Simulation summary

In interstitial in a-TiO2, electron chemical potential at midgap by PBEsol on r2SCAN geometries (remark: not checked against measurements; a learned potential made the glass) → stable charge state q 3 e
Pt interstitial in a-Al2O3, electron chemical potential at midgap by HSE06 on r2SCAN geometries (remark: not checked against measurements; a learned potential made the glass) → stable charge state q 0.00 e
SiC (P63mc), C on Si's site at the C core of the basal 90° Shockley partial, 4H polytype, Burgers vector 1/3⟨1-100⟩, line along ⟨11-20⟩, glide plane (0001), core structure: glide set, with the double-period reconstruction, one defect per 12.3 Å of line by HSE06 on r2SCAN geometries (remark: not checked against measurements) → most stable charge state at the dislocation core with the Fermi level at mid-gap 0.00 e, thermodynamically stable defect charge state in bulk, midgap Fermi level 0.00 e
Ni interstitial in a-HfAl2O5, electron chemical potential at midgap by DD-PBE0 on r2SCAN geometries (remark: not checked against measurements; a learned potential made the glass) → stable charge state q 2 e
Ag interstitial in a-Ga2O3, electron chemical potential at midgap by DD-PBE0 on r2SCAN geometries (remark: not checked against measurements; a learned potential made the glass) → stable charge state q 1 e
interstitial Be in organosilicate glass (SiCOH) with a CH3/Si ratio of 2/3, electron chemical potential at midgap by r2SCAN+rVV10 on r2SCAN geometries (remark: not checked against measurements; the glass is a bond-switching model; no lower charge was tried) → stable charge state q 0.00 e
an extra Sc atom in hydrogenated amorphous silicon nitride (SiN:H) with 20% H, Fermi level at mid-gap by PBEsol on r2SCAN geometries (remark: not checked against measurements; the glass is a bond-switching model; the guest binds to a flaw of the glass in some cells) → stable charge state q 1 e
Sb interstitial in a-AlN, electron chemical potential at midgap by PBEsol on r2SCAN geometries (remark: not checked against measurements; a learned potential made the glass) → stable charge state q 1 e
GaAs (No. 216), Au on Ga's site at the Ga core of the 30° Shockley partial, Burgers vector 1/6⟨112⟩, line along ⟨110⟩, glide plane (111), core structure: glide set, with its core atoms paired along the line, one defect per 16.0 Å of line by HSE06 on r2SCAN geometries (remark: not checked against measurements) → most stable charge state at the dislocation core with the Fermi level at mid-gap 0.00 e, thermodynamically stable defect charge state in bulk, midgap Fermi level -1 e, (+1/0) transition level above the bulk valence band maximum for the defect at the dislocation core 0.48 eV, (0/-2) transition level above the bulk valence band maximum for the defect at the dislocation core 1.22 eV, Fermi level above the bulk VBM at which the defect in the bulk changes between charge states +1 and 0 0.02 eV, Fermi level above the bulk VBM at which the defect in the bulk changes between charge states 0 and -1 0.36 eV
one Au atom dissolved in the fluorosilicate dielectric (SiOF) with 7% F, electron chemical potential at midgap by DD-PBE0 on r2SCAN geometries (remark: not checked against measurements; the glass is a bond-switching model) → stable charge state q 1 e
InP (F-43m), Si on P's site at the In core of the Lomer edge dislocation, Burgers vector 1/2⟨110⟩, line along ⟨110⟩, glide plane (001), core structure: 5/7 ring, one defect per 16.7 Å of line by HSE06 on r2SCAN geometries (remark: not checked against measurements; the crystal between the cell's cores is strongly sheared) → most stable charge state at the dislocation core with the Fermi level at mid-gap 1 e, thermodynamically stable defect charge state in bulk, midgap Fermi level -1 e, Fermi level above the bulk VBM at which the defect in the bulk changes between charge states 0 and -1 0.14 eV
single Ni atom inserted into an amorphous SiCN:H network with 21 at.% H, electron chemical potential at midgap by HSE06 on r2SCAN geometries (remark: not checked against measurements; the glass is a bond-switching model; the guest binds to a flaw of the glass in some cells) → stable charge state q 0.00 e
isolated Mo atom dissolved in a-SiOₓ of composition x = 1.75, electron chemical potential at midgap by HSE06 on r2SCAN geometries (remark: not checked against measurements; the glass is a bond-switching model; no lower charge was tried) → stable charge state q 0.00 e
an extra Ge atom in amorphous SiOₓ with x = 1.5, Fermi level at mid-gap by PBEsol on r2SCAN geometries (remark: not checked against measurements; the glass is a bond-switching model; no lower charge was tried) → stable charge state q 0.00 e
an extra Cs atom in amorphous La2O3, Fermi level at mid-gap by DD-PBE0 on r2SCAN geometries (remark: not checked against measurements; a learned potential made the glass; this method may prefer other sites) → stable charge state q 1 e
an extra Sn atom in amorphous Ta3N5, Fermi level at mid-gap by PBEsol on r2SCAN geometries (remark: not checked against measurements; a learned potential made the glass) → stable charge state q 4 e